{"formula": "orthorhombic RhSi (rhodium silicide)", "sg": "Pnma", "case": "solute La atoms, rich limits set by the pure elements or spontaneous vacancies, ignoring other compounds", "xc": "DFT (r2SCAN)", "remark": "this method missed its lab check; may not be converged with the cell's size; this route is in doubt", "equilibrium activation energy for diffusion by the Si vacancy mechanism, relative to its most stable site (Rh-rich limit) [eV]": 1.45, "equilibrium activation energy Q for diffusion via Si vacancies in the Si-rich limit, measured from its lowest-energy site [eV]": 4.35}
{"formula": "orthorhombic ZrSi2 (zirconium silicide)", "sg": "Cmcm", "case": "solute In atoms, rich limits set by the pure elements or spontaneous vacancies, ignoring other compounds", "xc": "DFT (r2SCAN)", "remark": "this method missed its lab check", "equilibrium activation energy for diffusion by the Si vacancy mechanism, relative to its most stable site (Zr-rich limit) [eV]": 1.22, "equilibrium activation energy Q for diffusion via Si vacancies in the Si-rich limit, measured from its lowest-energy site [eV]": 2.01}
{"formula": "cubic RuSi (ruthenium silicide)", "sg": "Pm-3m", "case": "solute Sn atoms, rich limits set by the pure elements or spontaneous vacancies, ignoring other compounds", "xc": "DFT (r2SCAN)", "remark": "this method missed its lab check", "equilibrium activation energy for diffusion by the Si vacancy mechanism, relative to its most stable site (Ru-rich limit) [eV]": 2.38, "equilibrium activation energy Q for diffusion via Si vacancies in the Si-rich limit, measured from its lowest-energy site [eV]": 2.65}